Calculated properties

Crystal; Symmetry; Case; Method; Remark; E_form [eV atom⁻¹]; experiment
Co3NiCu; R3m; -; RPBE; doubtful: it includes the strain energy of another functional's geometry; 0.1; -
Li7NbO6; R3; -; RPBE; doubtful: it includes the strain energy of another functional's geometry; -2.0; -
MgLa2GeO6; P4/mmm; -; SevenNet-l3i5 (machine-learned potential); -; -2.7; -
HfZrS4; P3m1; -; PET-OMat-S+D3(BJ) (machine-learned potential); -; -1.7; -
SnGe4Si7; Cm; -; LDA; doubtful: it includes the strain energy of another functional's geometry; 0.1; -
NbS2; -; two-dimensional (2D) nanosheet; SevenNet-l3i5 (machine-learned potential); -; -1.0; -
TaNbMoP3; P3m1; -; PBE; doubtful: it includes the strain energy of another functional's geometry; -0.9; -
Mg2SnZn2O5; R3m; -; PBE; -; -1.8; -
Pb4Ga; I4/mmm; -; PET-MAD-S 1.6 (machine-learned potential); -; 0.1; -
TaSi3C2Ge2; P3m1; -; r²SCAN; doubtful: it includes the strain energy of another functional's geometry; 0.2; -
MgTaNbO6; P42nm; -; MACE-MPA-0+D3(BJ) (machine-learned potential); -; -2.9; -
Fe3Co2Pt; P4/mmm; -; PBEsol; -; -0.1; -
Ce2LaO3; P-3m1; -; SevenNet-0 (machine-learned potential); -; -2.9; -
HfTiSi2O8; P2; -; RPBE; doubtful: it includes the strain energy of another functional's geometry; -2.6; -
ScLuAlInO6; R3; -; SevenNet-0 (machine-learned potential); -; -2.9; -
RbCo2F7; Cmmm; -; PBE+U; -; -2.3; -
CaTi2GeO6; Fm-3m; -; PBEsol; -; -2.7; -
LaAlO3; R-3; -; SevenNet-0 (machine-learned potential); -; -3.1; LaAlO3 (perovskite, R-3c): formation enthalpy = -1801.6 kJ/mol (298 K)
Ta2NbP3; P-6; -; PBE; -; -0.4; -
Ga3Al4As7; R3m; R3m-type order, 14% pairs of dissimilar atoms; PBE+D3(BJ); doubtful: it includes the strain energy of another functional's geometry; -0.4; -
CaCdF4; Cmmm; -; PBEsol; -; -3.0; -
BiSbSeTe2; C2/m; C2/m order with 67% unlike pairs; PBE+D3; -; -0.3; -
CdSnSeTe; Pmm2; -; PBE+D3; doubtful: it includes the strain energy of another functional's geometry; -0.4; -
CaNSe3; R-3; -; r²SCAN; doubtful: it includes the strain energy of another functional's geometry; -0.3; -